At the revPBE+D3 level, wurtzite BeO (P63mc) (remark: the highest polar mode's) shows a TO phonon at Γ of 743 cm⁻¹. In the lab, it shows a zone-centre TO phonon of 682 cm⁻¹ (wurtzite (bromellite), A1).

At the vdW-DF-cx level, CsCl-type TlBr shows a TO phonon at Γ of 46.3 cm⁻¹. As measured, it has a zone-centre TO phonon of 43 cm⁻¹ (infrared reflectivity oscillator fit).

At the RPBE level, Ag2MoO4 (Fd-3m) (remark: the highest polar mode's) shows a TO phonon at Γ of 738 cm⁻¹.

At the B3LYP level, rock-salt CaO (Fm-3m) shows a TO phonon at Γ of 268 cm⁻¹. In experiments on CaO (Fm-3m), the zone-centre TO phonon is 300 cm⁻¹ (infrared).

At the LDA level, Ba3V2O8 (R-3m) (remark: the highest polar mode's) shows a TO phonon at Γ of 877 cm⁻¹.

According to r²SCAN, ZrSnS3 (Pnma) (remark: the highest polar mode's) has a TO phonon at Γ of 332 cm⁻¹.

According to r²SCAN, orthorhombic SrBi2Nb2O9 (remark: the highest polar mode's) has a TO phonon at Γ of 885 cm⁻¹.

At the r2SCAN+D4 level, AlSb (F-43m) shows a TO phonon at Γ of 318 cm⁻¹. Experiment gives it a zone-centre TO phonon of 39.5 meV (single crystal, 300 K, p-type, infrared reflectivity).